Simulation summary

single Ir adatom at an A-type step on Ir(111) with In in every other edge site
functional: r2SCAN+rVV10
remark: the adatom is metastable, as it's lower once it enters or rearranges the surface; the added element's arrangement is assumed
adsorption energy difference between the foot of the step and the terrace (step minus terrace, negative if the step is favored): -1.522 eV

isolated Cu adatom at an Sb-alloyed B-type step edge on Cu(111) (Sb in alternate edge sites)
functional: GGA-PBEsol
remark: the adatom is metastable, as it's lower once it enters or rearranges the surface; the added element's arrangement is assumed
adsorption energy difference between the foot of the step and the terrace (step minus terrace, negative if the step is favored): -0.501 eV